Computed values

Ta2FeB2 in P4/mbm, (201) surface, ending in B over Ta by r2SCAN => mean of the two principal surface stresses (tension positive) 3.7 N/m
YCuZnAs2 (yttrium copper zinc arsenide) in P3m1, (11-20) slab, top layer YCuZnAs2, then YCuZnAs2 by r2SCAN => mean of the two principal surface stresses (tension positive) 0.6 N/m
(0 0 1) stannite Cu2HgSiTe4 surface in I-42m, top layer a half-occupied layer of Cu, then 2 Te by r2SCAN+rVV10 => mean of the two principal surface stresses (tension positive) 0.1 N/m
Fe-Al compound FeAl in P4/mmm, (1 0 0) slab, top layer a half-occupied layer of Fe, then Al by r2SCAN => mean of the two principal surface stresses (tension positive) 2.2 N/m
Ba-Ni-Pd compound Ba6NiPd in P-31c, (10-10) slab, top layer a half-occupied layer of Ba4Ni2, then Ba4Pd by r2SCAN => mean of the two principal surface stresses (tension positive) 0.0 N/m
LaAgAs2 (lanthanum silver arsenide) in Pbcm, (1 0 0) slab, top layer LaAs, then Ag by r2SCAN => mean of the two principal surface stresses (tension positive) 0.0 N/m
Sc2S3 in R-3, (10-11) surface, ending in half a plane of Sc over S and S by r2SCAN => mean of the two principal surface stresses (tension positive) 0.0 N/m
BaRuZn2Ga in P4/mmm, (110) surface, ending in half a plane of Zn over BaRuGa by r2SCAN => mean of the two principal surface stresses (tension positive) 0.4 N/m